Relaxed structures from a DFT study of an O vacancy holding one H in amorphous In-Sb oxide (In:Sb = 5:1)

They can include metastable forms and reference structures, such as a clean host or a free molecule. Learned potentials proposed many of the starting structures, and made any amorphous part.

A periodic cell (In50O100Sb10), relaxed in r2SCAN:
160
Lattice="12.8033 0 0 0 12.8033 0 0 0 12.8033" pbc="T T T"
O 10.332 0.046 0
In 7.019 1.273 0.078
In 12.778 2.979 0.16
O 4.308 4.553 0.418
O 9.087 9.749 0.367
O 12.18 10.667 0.358
Sb 1.294 11.133 0.7
O 4.213 7.248 0.991
O 3.12 12.007 1.004
O 1.617 2.22 1.101
O 7.524 12.333 1.142
In 3.597 2.627 1.24
In 11.592 6.016 1.242
O 5.165 10.258 1.171
In 2.135 7.915 1.289
O 7.87 7.492 1.517
O 12.797 7.877 1.469
O 5.588 2.22 1.601
O 8.168 2.434 1.593
O 11.829 1.914 1.69
O 10.09 4.659 1.753
O 6.774 4.84 1.802
O 0.46 5 1.826
In 11.09 12.041 1.819
In 5.987 8.45 1.919
O 2.138 9.949 2.178
O 0.466 12.226 2.183
In 4.678 5.535 2.293
In 10.058 2.669 2.398
In 9.131 9.112 2.38
O 10.324 7.3 2.549
Sb 3.973 10.988 2.534
In 8.646 5.906 2.679
Sb 6.817 3.085 2.887
O 2.994 4.395 2.859
O 10.775 10.271 2.937
O 9.723 0.341 3.031
In 0.851 1.693 2.957
O 2.416 6.974 3.184
O 7.373 9.822 3.248
In 7.437 12.465 3.2
O 5.248 12.295 3.254
In 11.891 8.287 3.444
O 3.127 1.881 3.544
Sb 1.342 5.295 3.487
O 5.542 6.982 3.46
O 4.604 9.494 3.631
O 8.15 4.174 3.926
O 7.011 1.581 4.044
O 0.583 3.516 4.025
O 5.428 4.12 3.951
O 2.871 11.749 4.016
In 0.866 11.317 4.135
O 12.775 6.431 4.354
O 12.73 0.585 4.532
O 10.576 2.791 4.508
O 8.098 6.991 4.501
In 3.824 7.836 4.568
O 0.125 9.506 4.652
In 4.17 0.493 4.758
In 3.559 3.54 4.807
In 10.469 0.644 4.923
O 7.392 11.831 5.198
In 6.465 5.721 5.265
O 10.543 8.317 5.284
In 6.817 9.856 5.295
O 2.13 5.114 5.371
In 12.077 3.834 5.585
In 8.882 3.376 5.805
O 4.707 6.548 5.939
O 9.854 5.387 6.074
O 2.483 8.262 6.095
O 2.777 1.155 6.241
Sb 9.108 7.348 6.158
In 11.449 9.991 6.217
O 10.772 11.947 6.241
O 9.063 1.374 6.315
In 0.848 6.976 6.299
O 0.693 11.388 6.283
O 6.892 3.84 6.369
In 0.788 0.66 6.499
O 5.399 1.356 6.473
O 8.274 9.074 6.678
O 5.276 9.758 6.659
In 7.304 0.344 6.773
O 0.579 2.761 6.915
O 4.082 3.851 6.856
O 12.434 5.42 6.96
O 7.6 6.451 6.987
O 0.021 8.656 7.317
In 1.784 9.939 7.273
O 10.804 3.433 7.383
In 2.024 4.199 7.509
O 3.256 11.433 7.501
Sb 5.742 3.038 7.728
In 3.9 7.089 7.744
Sb 10.69 5.322 7.939
O 10.218 7.222 7.917
In 3.733 0.613 8.034
O 2.044 6.176 8.114
O 10.518 10.161 8.248
O 8.323 11.904 8.24
In 10.391 12.445 8.25
O 12.509 0.532 8.314
Sb 4.707 10.472 8.398
O 7.126 1.748 8.471
O 3.338 8.983 8.547
O 5.53 12.279 8.485
In 8.418 9.684 8.815
In 12.2 2.601 8.877
O 5.534 7.004 8.919
O 4.411 2.355 8.991
In 7.403 6.102 9.026
O 6.493 4.203 9.11
O 9.176 4.823 9.177
In 11.969 8.935 9.196
O 10.201 1.702 9.287
O 6.255 9.848 9.355
O 0.847 10.407 9.368
O 1.232 3.566 9.455
O 11.737 5.153 9.588
O 2.44 0.702 9.755
In 7.103 12.452 9.911
In 8.15 2.914 9.957
O 8.076 7.904 10.023
In 0.566 12.433 10.044
O 3.821 10.823 10.31
O 11.102 12.247 10.348
In 2.982 2.778 10.465
In 0.934 5.637 10.546
O 0.499 7.751 10.471
In 2.319 9.253 10.487
In 5.784 8.178 10.607
O 3.009 4.912 10.722
O 8.234 10.857 10.81
O 10.922 9.239 10.936
O 3.727 7.826 11.046
O 8.427 0.881 11.063
Sb 10.412 1.196 11.199
O 12.324 1.784 11.152
In 10.342 5.08 11.275
O 6.793 2.89 11.604
O 9.83 3.034 11.606
O 5.662 6.156 11.579
In 3.674 12.55 11.558
O 8.388 5.685 11.744
O 5.881 12.505 11.69
In 10.119 10.94 11.76
O 1.481 12.18 11.895
O 3.731 1.777 12.082
O 12.345 4.777 12.104
Sb 3.784 6.135 12.067
In 8.61 7.795 12.193
In 12.286 8.532 12.318
O 10.704 6.972 12.365
O 6.626 8.772 12.395
In 6.736 4.674 12.521
O 1.626 9.43 12.496
O 1.929 6.426 12.565
In 6.925 10.803 12.665

A periodic cell (HIn50O99Sb10, charge +1), relaxed in r2SCAN:
160
Lattice="12.8033 0 0 0 12.8033 0 0 0 12.8033" pbc="T T T"
In 7.024 1.255 0.081
In 12.756 2.954 0.226
O 12.173 10.662 0.339
O 4.261 4.536 0.384
O 9.034 9.761 0.351
Sb 1.291 11.104 0.692
O 4.125 7.195 0.897
O 3.133 11.901 0.922
O 1.61 2.167 1.141
O 7.568 12.314 1.077
In 3.586 2.607 1.235
O 5.194 10.144 1.168
In 11.566 6.011 1.257
In 2.076 7.87 1.254
O 5.588 2.294 1.543
O 7.88 7.557 1.528
O 12.762 7.868 1.458
O 8.17 2.394 1.623
In 5.9 8.239 1.564
O 11.815 1.853 1.747
O 10.074 4.65 1.765
O 6.778 4.857 1.79
O 0.453 4.979 1.793
In 11.105 12.077 1.829
O 2.196 9.89 2.198
O 0.503 12.176 2.201
In 4.625 5.492 2.276
In 10.051 2.671 2.444
In 9.075 9.188 2.408
O 10.283 7.324 2.538
Sb 4.02 10.959 2.497
In 8.631 5.915 2.672
O 2.981 4.324 2.842
Sb 6.809 3.08 2.873
O 10.799 10.267 2.874
O 5.234 12.402 2.869
In 0.906 1.634 3.006
O 9.691 0.323 3.075
O 2.441 6.919 3.123
In 7.393 12.407 3.167
O 5.477 7.052 3.287
In 11.857 8.322 3.412
Sb 1.335 5.26 3.461
O 7.654 10.265 3.509
O 3.206 1.841 3.66
O 4.747 9.636 3.808
O 8.181 4.104 3.905
O 6.829 1.531 4.009
O 0.564 3.487 3.99
O 5.447 4.163 3.955
O 2.975 11.767 3.966
In 0.995 11.27 4.154
O 12.782 6.444 4.296
O 8.038 6.962 4.481
In 3.823 7.891 4.455
O 12.785 0.534 4.568
O 10.609 2.776 4.551
In 4.485 0.434 4.699
O 0.074 9.534 4.661
In 3.591 3.535 4.827
In 10.529 0.641 4.927
O 10.459 8.343 5.244
O 2.114 5.093 5.336
In 6.46 5.702 5.279
In 6.539 9.955 5.295
O 6.4 12.049 5.298
In 12.143 3.784 5.609
In 8.906 3.385 5.819
O 4.714 6.609 5.819
O 2.468 8.277 6.009
O 9.797 5.409 6.096
Sb 9.029 7.405 6.141
O 2.91 0.764 6.242
O 8.994 1.339 6.226
In 0.853 6.954 6.233
In 11.396 9.965 6.2
O 0.868 11.357 6.308
O 10.818 11.948 6.254
O 6.935 3.891 6.428
In 0.872 0.626 6.514
O 5.39 1.543 6.57
O 8.139 9.143 6.615
In 7.232 0.41 6.793
O 5.073 9.699 6.764
O 0.702 2.727 6.897
O 4.084 3.938 6.871
O 12.43 5.416 6.934
O 7.54 6.52 6.99
O 12.755 8.601 7.293
In 1.708 9.821 7.302
O 10.847 3.437 7.386
In 2.04 4.253 7.551
In 3.922 7.156 7.628
H 3.223 11.361 7.713
Sb 5.736 3.118 7.778
Sb 10.686 5.355 7.915
O 10.181 7.263 7.892
O 2.063 6.244 8.023
In 3.788 0.703 8.063
O 10.455 10.146 8.222
O 8.264 11.918 8.189
O 12.525 0.503 8.291
In 10.366 12.415 8.254
O 7.093 1.752 8.547
Sb 4.608 10.469 8.49
O 5.432 12.272 8.495
O 3.222 8.974 8.551
In 8.339 9.698 8.771
In 12.203 2.549 8.855
O 5.497 6.96 8.874
O 4.36 2.46 9.021
In 7.414 6.11 9.016
O 9.179 4.82 9.141
O 6.505 4.231 9.175
In 11.861 8.861 9.175
O 10.21 1.664 9.261
O 0.791 10.365 9.339
O 6.181 9.855 9.384
O 1.161 3.581 9.455
O 11.704 5.301 9.589
O 2.435 0.664 9.714
In 7.085 12.494 9.895
In 8.158 2.919 9.979
O 8.046 7.917 9.986
In 0.542 12.385 10.032
O 3.72 10.796 10.317
O 11.093 12.227 10.335
In 2.898 2.761 10.48
O 0.435 7.759 10.478
In 2.224 9.178 10.492
In 0.851 5.627 10.607
In 5.748 8.122 10.557
O 2.953 4.893 10.661
O 8.209 10.865 10.76
O 10.835 9.218 10.932
O 3.69 7.795 11.008
O 8.438 0.864 11.064
Sb 10.415 1.189 11.188
O 12.316 1.779 11.169
In 10.319 5.086 11.258
O 9.806 3.037 11.549
O 6.793 2.868 11.615
O 5.63 6.142 11.575
In 3.643 12.531 11.575
O 8.361 5.704 11.72
O 5.848 12.486 11.658
In 10.081 10.954 11.755
O 1.449 12.156 11.879
Sb 3.734 6.088 12.004
O 3.667 1.759 12.077
O 12.29 4.725 12.117
In 8.647 7.819 12.145
In 12.223 8.552 12.321
O 6.62 8.741 12.32
O 10.692 6.961 12.368
In 6.717 4.66 12.505
O 1.872 6.39 12.507
O 1.6 9.396 12.508
In 6.923 10.793 12.621
O 10.349 0.046 12.795

A periodic cell (HIn50O99Sb10, charge +1), relaxed in HSE06:
160
Lattice="12.8033 0 0 0 12.8033 0 0 0 12.8033" pbc="T T T"
In 7.038 1.26 0.078
In 12.76 2.924 0.216
O 9.014 9.759 0.331
O 12.191 10.659 0.332
O 4.231 4.56 0.389
Sb 1.297 11.091 0.692
O 4.113 7.194 0.874
O 3.142 11.869 0.911
O 7.529 12.319 1.085
O 1.622 2.208 1.179
In 3.589 2.648 1.152
O 5.228 10.147 1.216
In 11.559 6.022 1.275
In 2.062 7.86 1.256
O 5.564 2.297 1.547
O 7.872 7.57 1.534
O 12.754 7.889 1.459
In 5.886 8.22 1.522
O 8.172 2.415 1.598
O 11.83 1.896 1.755
O 10.085 4.656 1.794
O 6.764 4.857 1.773
O 0.477 5.059 1.8
In 11.118 12.072 1.815
O 2.219 9.873 2.168
O 0.5 12.158 2.185
In 4.605 5.503 2.278
In 9.047 9.207 2.394
In 10.052 2.667 2.454
O 10.272 7.337 2.537
Sb 4.004 10.945 2.503
In 8.631 5.92 2.662
Sb 6.808 3.087 2.845
O 10.767 10.263 2.822
O 2.976 4.325 2.856
O 5.182 12.404 2.912
In 0.919 1.698 3.047
O 9.755 0.35 3.06
O 2.473 6.914 3.111
In 7.326 12.411 3.166
O 5.456 7.072 3.256
In 11.836 8.342 3.402
Sb 1.338 5.288 3.472
O 7.664 10.298 3.539
O 3.131 1.842 3.817
O 4.719 9.664 3.844
O 8.182 4.094 3.867
O 5.461 4.175 3.937
O 2.928 11.752 3.936
O 6.874 1.545 3.967
O 0.502 3.552 3.975
In 0.956 11.305 4.163
O 0.025 6.513 4.296
In 3.82 7.906 4.449
O 8.049 6.917 4.488
O 0.004 0.553 4.579
O 10.609 2.769 4.573
O 0.007 9.589 4.637
In 4.401 0.385 4.745
In 3.614 3.576 4.824
In 10.518 0.64 4.934
O 2.116 5.094 5.325
In 6.451 5.707 5.277
O 10.442 8.339 5.254
In 6.539 9.984 5.314
O 6.375 12.07 5.317
In 12.141 3.761 5.64
In 8.872 3.384 5.771
O 4.717 6.628 5.805
O 2.457 8.288 5.994
O 9.777 5.356 6.128
Sb 9.027 7.387 6.143
O 8.968 1.355 6.199
In 0.854 6.959 6.245
In 11.382 9.957 6.21
O 2.937 0.586 6.331
O 0.854 11.343 6.314
O 10.815 11.953 6.264
O 6.915 3.894 6.411
In 0.902 0.606 6.525
O 5.388 1.545 6.593
O 8.132 9.118 6.619
In 7.233 0.419 6.798
O 5.097 9.707 6.784
O 0.748 2.708 6.864
O 4.085 3.93 6.872
O 12.412 5.428 6.914
O 7.532 6.515 6.972
O 12.757 8.613 7.298
In 1.72 9.819 7.292
O 10.913 3.434 7.45
In 2.04 4.254 7.533
In 3.934 7.158 7.619
H 3.241 11.332 7.741
Sb 5.738 3.119 7.768
Sb 10.69 5.345 7.924
O 10.156 7.234 7.858
O 2.087 6.236 7.979
In 3.834 0.696 8.116
O 10.454 10.131 8.228
O 8.265 11.916 8.186
O 12.573 0.487 8.304
In 10.373 12.385 8.266
O 7.094 1.762 8.546
O 3.227 8.966 8.545
Sb 4.611 10.455 8.503
O 5.445 12.249 8.53
In 8.327 9.684 8.763
In 12.23 2.506 8.858
O 5.498 6.938 8.869
O 4.367 2.479 9.02
In 7.422 6.108 8.981
O 6.522 4.229 9.148
O 9.184 4.824 9.146
O 10.235 1.602 9.241
In 11.9 8.897 9.189
O 0.815 10.359 9.344
O 1.157 3.575 9.43
O 6.174 9.821 9.385
O 11.694 5.383 9.6
O 2.454 0.657 9.727
In 7.101 12.486 9.898
In 8.149 2.921 9.976
O 8.046 7.901 9.982
In 0.568 12.364 10.037
O 3.725 10.784 10.324
O 11.108 12.21 10.336
In 2.888 2.764 10.449
O 0.449 7.768 10.482
In 5.757 8.092 10.549
In 2.241 9.166 10.497
In 0.827 5.634 10.641
O 2.912 4.886 10.691
O 8.21 10.862 10.754
O 10.861 9.226 10.935
O 3.701 7.779 10.991
O 8.442 0.863 11.059
Sb 10.416 1.172 11.163
O 12.303 1.771 11.174
In 10.329 5.09 11.256
O 9.815 3.03 11.472
O 6.813 2.88 11.63
O 5.614 6.12 11.578
In 3.643 12.523 11.579
In 10.079 10.945 11.746
O 5.852 12.485 11.654
O 8.39 5.713 11.764
O 1.456 12.149 11.887
O 3.635 1.759 12.046
Sb 3.722 6.092 11.999
O 12.293 4.693 12.117
In 8.651 7.818 12.147
In 12.233 8.555 12.324
O 6.613 8.742 12.307
O 10.71 6.959 12.374
In 6.741 4.676 12.498
O 1.871 6.414 12.496
O 1.602 9.396 12.501
In 6.917 10.794 12.616
O 10.357 0.039 12.774

A periodic cell (In50O100Sb10), relaxed in HSE06:
160
Lattice="12.8033 0 0 0 12.8033 0 0 0 12.8033" pbc="T T T"
In 7.03 1.261 0.068
In 12.753 2.945 0.153
O 9.069 9.736 0.349
O 4.267 4.562 0.43
O 12.181 10.667 0.354
Sb 1.281 11.133 0.698
O 4.192 7.245 0.99
O 3.121 11.982 0.986
O 1.598 2.26 1.134
O 7.509 12.321 1.15
In 3.581 2.643 1.212
In 11.583 6.028 1.248
O 5.188 10.257 1.191
In 2.117 7.923 1.3
O 7.842 7.493 1.523
O 12.781 7.899 1.47
O 5.568 2.236 1.567
O 8.16 2.395 1.59
O 11.805 1.965 1.714
O 10.081 4.668 1.728
O 6.767 4.83 1.775
In 11.073 12.04 1.815
O 0.457 5.067 1.858
In 5.974 8.46 1.981
O 2.12 9.962 2.158
O 0.444 12.225 2.166
In 4.673 5.546 2.282
In 10.032 2.707 2.438
In 9.105 9.106 2.361
O 10.307 7.303 2.549
Sb 3.96 10.985 2.519
In 8.638 5.897 2.652
Sb 6.801 3.084 2.845
O 2.987 4.437 2.876
O 10.719 10.274 2.892
O 9.739 0.357 3.048
In 0.817 1.751 2.978
O 2.406 6.997 3.188
In 7.421 12.517 3.194
O 7.357 9.725 3.309
O 5.241 12.26 3.274
In 11.867 8.293 3.439
Sb 1.336 5.333 3.509
O 5.514 6.975 3.474
O 3.129 1.92 3.572
O 4.531 9.473 3.586
O 8.221 4.076 3.824
O 5.456 4.149 3.929
O 6.912 1.59 4.008
O 0.556 3.567 4.031
O 2.858 11.775 3.966
In 0.867 11.341 4.123
O 0.001 6.494 4.374
O 12.75 0.601 4.538
O 10.608 2.789 4.54
O 8.118 6.873 4.514
In 3.79 7.845 4.572
O 0.032 9.578 4.619
In 4.165 0.506 4.731
In 3.582 3.586 4.782
In 10.476 0.645 4.938
O 7.455 11.86 5.177
In 6.422 5.752 5.282
O 10.513 8.299 5.286
In 6.88 9.899 5.347
O 2.135 5.124 5.368
In 12.095 3.806 5.633
In 8.855 3.394 5.751
O 4.694 6.602 5.956
O 9.835 5.324 6.127
O 2.454 8.294 6.084
Sb 9.109 7.306 6.161
In 11.425 9.975 6.217
O 2.82 1.089 6.254
O 9.04 1.415 6.263
O 6.878 3.858 6.337
In 0.853 6.981 6.324
O 0.738 11.387 6.262
O 10.797 11.956 6.262
In 0.833 0.639 6.493
O 5.432 1.35 6.492
O 8.287 9.039 6.689
O 5.319 9.854 6.669
In 7.334 0.353 6.774
O 4.092 3.837 6.827
O 0.638 2.737 6.898
O 12.424 5.43 6.955
O 7.58 6.46 6.981
O 0.015 8.673 7.317
In 1.794 9.946 7.277
O 10.896 3.43 7.476
In 2.042 4.197 7.5
O 3.256 11.426 7.568
Sb 5.754 3.03 7.703
In 3.91 7.087 7.772
O 10.197 7.19 7.885
In 3.765 0.606 8.046
Sb 10.71 5.312 7.97
O 2.07 6.167 8.075
O 8.328 11.897 8.23
O 12.574 0.494 8.316
O 10.518 10.14 8.252
In 10.414 12.392 8.275
Sb 4.715 10.476 8.423
O 7.14 1.762 8.46
O 3.365 8.98 8.547
O 5.53 12.274 8.539
In 8.413 9.66 8.823
In 12.248 2.528 8.873
O 5.538 6.969 8.938
O 4.403 2.382 8.961
In 7.416 6.095 9.004
O 6.509 4.196 9.073
O 9.184 4.816 9.178
In 12.002 8.949 9.207
O 10.237 1.61 9.255
O 1.222 3.565 9.44
O 6.25 9.813 9.353
O 0.876 10.391 9.37
O 11.724 5.308 9.628
O 2.465 0.696 9.76
In 7.125 12.437 9.914
In 8.145 2.914 9.951
O 8.083 7.883 10.017
In 0.607 12.4 10.04
O 3.83 10.81 10.334
In 2.98 2.78 10.443
O 11.133 12.221 10.358
O 0.519 7.763 10.481
In 2.338 9.243 10.5
In 0.9 5.643 10.604
In 5.781 8.15 10.611
O 2.958 4.906 10.762
O 8.247 10.851 10.798
O 10.953 9.248 10.934
O 3.727 7.804 11.04
O 8.434 0.874 11.05
Sb 10.413 1.172 11.167
O 12.307 1.78 11.158
In 10.338 5.091 11.281
O 9.83 3.025 11.501
O 6.815 2.889 11.611
O 5.629 6.133 11.594
In 3.676 12.549 11.558
O 5.893 12.501 11.692
O 8.394 5.689 11.77
In 10.123 10.926 11.759
O 1.48 12.18 11.901
O 3.687 1.778 12.07
O 12.332 4.748 12.121
Sb 3.76 6.135 12.083
In 8.592 7.789 12.197
In 12.291 8.536 12.321
O 10.707 6.977 12.373
O 6.628 8.774 12.37
In 6.736 4.676 12.501
O 1.622 9.441 12.494
O 1.915 6.45 12.572
In 6.916 10.792 12.662
O 10.341 0.041 12.781

A periodic cell (In50O100Sb10), relaxed in r2SCAN:
160
Lattice="12.8033 0 0 0 12.8033 0 0 0 12.8033" pbc="T T T"
In 7.045 1.253 0.102
In 12.756 2.954 0.194
O 12.189 10.665 0.347
O 4.267 4.532 0.419
O 9.064 9.756 0.367
Sb 1.308 11.114 0.689
O 4.128 7.189 0.934
O 3.146 11.911 0.942
O 1.607 2.192 1.107
O 7.603 12.311 1.103
O 5.199 10.138 1.185
In 3.599 2.571 1.268
In 11.575 6.013 1.265
In 2.084 7.87 1.272
O 5.62 2.298 1.531
O 7.889 7.56 1.548
O 12.772 7.873 1.468
In 5.906 8.233 1.585
O 11.818 1.874 1.733
O 8.182 2.402 1.656
O 10.077 4.661 1.79
O 6.78 4.86 1.822
O 0.454 4.998 1.837
In 11.11 12.078 1.837
O 2.202 9.903 2.214
O 0.514 12.192 2.195
In 4.618 5.476 2.319
In 9.097 9.186 2.422
In 10.064 2.68 2.455
Sb 4.024 10.957 2.516
O 10.296 7.323 2.557
In 8.631 5.919 2.696
Sb 6.803 3.079 2.897
O 2.973 4.325 2.885
O 10.817 10.274 2.889
O 5.256 12.386 2.872
In 0.901 1.655 2.973
O 9.706 0.335 3.081
O 2.441 6.932 3.154
In 7.415 12.394 3.192
O 5.49 7.039 3.31
In 11.872 8.306 3.436
O 3.245 1.819 3.502
Sb 1.349 5.264 3.501
O 7.667 10.248 3.519
O 4.755 9.633 3.817
O 8.158 4.12 3.943
O 6.8 1.515 4.011
O 0.586 3.481 4.02
O 5.419 4.12 3.98
O 2.992 11.774 4.008
In 0.993 11.284 4.137
O 12.796 6.436 4.35
O 12.772 0.575 4.541
O 8.047 6.982 4.495
In 3.837 7.893 4.479
O 10.611 2.808 4.56
O 0.128 9.515 4.639
In 4.52 0.46 4.674
In 10.539 0.667 4.937
In 3.541 3.425 4.864
In 6.464 5.691 5.292
O 10.498 8.357 5.264
In 6.567 9.935 5.317
O 6.43 12.028 5.306
O 2.127 5.07 5.372
In 12.136 3.843 5.614
O 4.723 6.602 5.834
In 8.914 3.397 5.853
O 2.499 8.318 6.032
O 2.886 1.185 6.125
O 9.813 5.435 6.099
O 8.978 1.349 6.211
Sb 9.052 7.42 6.151
In 11.459 10.004 6.195
O 10.713 11.932 6.228
In 0.883 6.997 6.284
O 0.714 11.402 6.263
In 0.901 0.674 6.477
O 6.942 3.898 6.45
O 5.415 1.516 6.559
O 8.188 9.154 6.632
In 7.244 0.379 6.829
O 5.196 9.561 6.829
O 0.649 2.773 6.93
O 4.112 3.943 6.884
O 12.431 5.458 6.963
O 7.554 6.533 6.996
O 0.012 8.665 7.304
In 1.772 9.951 7.284
O 10.822 3.468 7.388
O 3.233 11.466 7.535
In 2.066 4.266 7.554
In 3.955 7.22 7.63
Sb 5.742 3.1 7.787
Sb 10.688 5.38 7.934
O 10.189 7.282 7.905
In 3.759 0.668 7.98
O 2.097 6.26 8.035
O 10.493 10.159 8.234
O 8.304 11.916 8.22
O 12.538 0.513 8.265
In 10.399 12.411 8.252
O 7.13 1.772 8.536
Sb 4.651 10.493 8.47
O 5.511 12.293 8.506
O 3.267 8.997 8.583
In 12.217 2.566 8.838
In 8.371 9.695 8.789
O 5.493 6.948 8.916
O 4.381 2.4 9.012
In 7.404 6.112 9.017
O 6.501 4.226 9.189
O 9.179 4.843 9.164
In 11.925 8.915 9.184
O 10.231 1.674 9.257
O 6.217 9.875 9.418
O 0.808 10.393 9.37
O 1.177 3.607 9.465
O 11.709 5.3 9.605
O 2.429 0.714 9.714
In 7.102 12.471 9.92
In 8.163 2.927 9.989
O 8.06 7.91 10.006
In 0.579 12.418 10.019
O 3.774 10.812 10.342
O 11.118 12.236 10.339
In 2.929 2.753 10.472
O 0.468 7.765 10.485
In 2.268 9.21 10.492
In 0.877 5.634 10.603
In 5.752 8.143 10.572
O 2.982 4.888 10.684
O 8.241 10.861 10.794
O 10.869 9.225 10.935
O 8.454 0.87 11.065
O 3.705 7.805 11.054
Sb 10.43 1.19 11.179
O 12.33 1.786 11.158
In 10.325 5.095 11.269
O 6.819 2.871 11.637
O 9.829 3.038 11.556
O 5.646 6.152 11.616
In 3.668 12.543 11.564
O 5.881 12.49 11.699
O 8.377 5.698 11.774
In 10.116 10.953 11.767
O 1.469 12.169 11.884
Sb 3.748 6.086 12.033
O 3.699 1.761 12.087
O 12.299 4.747 12.132
In 8.653 7.817 12.162
In 12.251 8.548 12.322
O 6.634 8.743 12.342
O 10.703 6.971 12.38
In 6.719 4.657 12.536
O 1.882 6.385 12.526
O 1.622 9.401 12.518
In 6.945 10.793 12.648
O 10.371 0.053 12.797

A periodic cell (HIn50O99Sb10, net moment 1 μB), relaxed in r2SCAN:
160
Lattice="12.8033 0 0 0 12.8033 0 0 0 12.8033" pbc="T T T"
O 10.379 0.022 0.023
In 7.027 1.234 0.106
In 12.796 2.954 0.245
O 9.093 9.722 0.347
O 12.201 10.647 0.344
O 4.275 4.542 0.41
Sb 1.323 11.081 0.659
O 4.174 7.18 0.897
O 3.169 11.874 0.853
In 3.61 2.617 1.131
O 5.217 10.096 1.073
O 7.633 12.294 1.056
O 1.647 2.143 1.16
In 2.123 7.829 1.244
In 11.614 6.019 1.319
O 0.012 7.878 1.498
O 5.573 2.263 1.569
O 7.915 7.526 1.56
In 5.931 8.221 1.643
O 8.16 2.368 1.672
O 11.855 1.853 1.772
O 10.111 4.65 1.816
O 6.756 4.835 1.84
O 0.507 4.97 1.82
In 11.184 12.048 1.838
O 2.257 9.833 2.11
O 0.562 12.155 2.2
In 4.551 5.464 2.348
In 10.064 2.647 2.417
In 9.153 9.133 2.394
Sb 4.061 10.914 2.404
O 10.36 7.304 2.609
In 8.651 5.898 2.721
O 5.339 12.305 2.796
Sb 6.784 3.078 2.909
O 2.993 4.163 2.895
O 10.851 10.238 2.88
O 9.74 0.264 3.09
In 0.983 1.674 3.05
O 2.56 6.805 3.104
In 7.507 12.377 3.149
O 5.491 6.981 3.336
O 7.698 10.202 3.43
Sb 1.404 5.191 3.504
In 11.954 8.381 3.463
O 4.819 9.557 3.666
O 3.184 1.695 3.858
O 8.155 4.099 3.946
O 3.047 11.711 3.863
O 6.79 1.493 3.996
O 0.502 3.498 4.039
O 5.425 4.12 4.034
In 1.067 11.408 4.244
O 0.067 6.449 4.31
O 10.549 2.756 4.519
O 8.001 7.003 4.48
In 3.845 7.919 4.492
In 4.664 0.323 4.616
O 0.041 0.569 4.601
O 0.048 9.732 4.767
In 10.572 0.63 4.94
In 3.652 3.368 5.025
O 10.473 8.332 5.213
In 6.627 9.921 5.23
O 6.631 12.02 5.236
In 6.432 5.709 5.311
O 2.176 5.013 5.378
In 11.942 3.958 5.529
In 8.876 3.325 5.856
O 4.773 6.753 5.894
O 2.376 8.277 5.92
O 9.775 5.513 6.034
Sb 9.023 7.412 6.119
O 9.014 1.254 6.218
In 11.258 9.937 6.231
H 3.891 12.47 6.231
In 0.864 6.902 6.302
O 11.024 11.986 6.302
O 1.458 11.681 6.362
O 5.434 1.678 6.517
O 7.018 3.972 6.513
In 0.845 0.875 6.575
O 8.225 9.191 6.593
O 5.087 9.762 6.617
O 2.617 2.052 6.685
In 7.221 0.399 6.83
O 12.29 5.495 6.919
O 0.213 2.87 6.953
O 4.285 4.221 7.018
O 7.53 6.591 7.015
In 1.703 9.848 7.213
O 10.525 3.51 7.338
O 12.748 8.637 7.266
In 2.025 4.015 7.478
In 3.881 6.915 7.72
In 3.825 0.72 7.831
Sb 5.786 3.176 7.829
Sb 10.589 5.382 7.923
O 10.169 7.302 7.928
O 1.995 6.061 8.038
O 10.461 10.167 8.248
O 8.315 11.931 8.214
O 12.51 0.576 8.342
In 10.394 12.471 8.267
O 3.209 8.908 8.448
Sb 4.656 10.446 8.395
O 5.508 12.289 8.428
O 7.165 1.784 8.537
In 8.373 9.696 8.793
In 12.087 2.688 8.9
O 5.49 6.966 8.917
O 4.479 2.353 9.026
In 7.397 6.137 9.029
In 11.9 8.877 9.166
O 10.193 1.726 9.317
O 6.554 4.239 9.265
O 9.17 4.93 9.269
O 6.216 9.815 9.298
O 0.812 10.367 9.29
O 1.221 3.49 9.447
O 11.722 5.004 9.527
O 2.534 0.564 9.596
In 7.109 12.501 9.903
In 8.175 2.926 10.035
O 8.062 7.916 10.019
In 0.595 12.402 9.979
O 3.773 10.722 10.288
O 11.09 12.246 10.344
In 2.966 2.707 10.384
O 0.449 7.683 10.412
In 2.247 9.149 10.42
In 0.914 5.555 10.522
In 5.761 8.155 10.581
O 3.014 4.859 10.661
O 8.226 10.853 10.772
O 10.902 9.217 10.932
O 3.709 7.777 10.989
O 8.454 0.86 11.096
Sb 10.434 1.186 11.235
O 12.317 1.795 11.217
In 10.364 5.059 11.309
In 3.667 12.496 11.483
O 9.813 3.027 11.635
O 5.667 6.13 11.575
O 6.804 2.866 11.671
O 5.868 12.465 11.655
In 10.117 10.939 11.759
O 1.464 12.14 11.838
O 8.428 5.683 11.865
O 3.663 1.722 12.019
Sb 3.771 6.076 12
O 12.355 4.723 12.108
In 8.672 7.789 12.17
In 12.285 8.515 12.311
O 6.67 8.704 12.342
O 10.759 6.948 12.393
O 1.589 9.366 12.439
O 1.907 6.374 12.49
In 6.738 4.668 12.555
In 6.955 10.766 12.625
